Calculations on CHF3 adsorbed on fluorinated α-Al2O3(0001), with 15.3 bridging F per nm² (coverage 0.73 per nm², intact) with rev-vdW-DF2//r2SCAN+rVV10 (remark: not checked against measurements) yield an adsorption energy (negative if bound) of -0.16 eV. With RPA+rSE@PBEsol//r2SCAN+rVV10, we obtain for AlCl3 on α-cristobalite SiO2 (101) with 4.9 OCH3 per square nanometre (molecularly adsorbed at 0.61 per nm²) (remark: not checked against measurements; counts from the monomer, though the vapour can be largely dimers; at best metastable, as a reacted form is lower in r2SCAN+rVV10) an adsorption energy (negative if bound) of -1.63 eV. With rev-vdW-DF2//r2SCAN+rVV10, we obtain for HI on clean Si(100)-p(2×2) with buckled dimers (coverage 0.85 × 10¹⁴ cm⁻², molecular state) (remark: the same calculation in r2SCAN+rVV10 missed its lab check; at best metastable, as a reacted form is lower in r2SCAN+rVV10) an adsorption energy (negative if bound) of -0.25 eV. With RPBE//rev-vdW-DF2, we obtain for O2 adsorbed on Al/Sc-terminated Al3Sc(111) (remark: the same calculation in rev-vdW-DF2 missed its lab check; some starts fell apart, so it may be short-lived) an adsorption energy (negative if bound) of -2.86 eV and a formation energy (against H2O(g) and H2(g)) of 1.86 eV. Calculations on Mo(111) with adsorbed SiF<sub>4</sub> with optB88-vdW//rev-vdW-DF2 (remark: the same calculation in rev-vdW-DF2 missed its lab check) yield an adsorption energy (negative if bound) of -0.39 eV and a formation energy (against HF(g), SiH4(g) and H2(g)) of -5.75 eV. With HSE06-D3//r2SCAN+rVV10, we obtain for (2,4-dimethylpentadienyl)(ethylcyclopentadienyl)ruthenium adsorbed on hydroxylated monoclinic HfO2(-111), with 2.3 terminal OH and 2.3 bridging OH per nm² (coverage 0.76 per nm², intact) (remark: not checked against measurements) an adsorption energy (negative if bound) of -1.39 eV. Calculations on H<sub>2</sub>S adsorbed at the bare (101) facet of anatase-phase TiO<sub>2</sub> (coverage 0.86 × 10¹⁴ cm⁻², molecular state) with ωB97M-V//r2SCAN+rVV10 (remark: not checked against measurements) yield an adsorption energy (negative if bound) of -0.71 eV. Calculations on W(NtBu)2(NMe2)2 adsorbed on β-Si3N4(0001) with 6.0 F and 6.0 NH per nm² (coverage 0.67 per nm², intact) with ωB97M-V//r2SCAN+rVV10 (remark: not checked against measurements) yield an adsorption energy (negative if bound) of -0.84 eV. With ωB97M-V//r2SCAN+rVV10, we obtain for HF adsorbed on the hydroxylated monoclinic ZrO<sub>2</sub> (-111) surface (4.5 bridging OH/nm²) (coverage 0.75 × 10¹⁴ cm⁻², molecular state) (remark: not checked against measurements; at best metastable, as a reacted form is lower in r2SCAN+rVV10) an adsorption energy (negative if bound) of -0.85 eV. Calculations on TiI4 on an otherwise clean Ru(0001) surface (molecularly adsorbed at 0.99 per nm²) with r2SCAN+rVV10 (remark: this method missed its lab check; partly dissociated, with a bond stretched by over 18%; at best metastable, as a reacted form is lower in r2SCAN+rVV10) yield an adsorption energy (negative if bound) of -5.86 eV.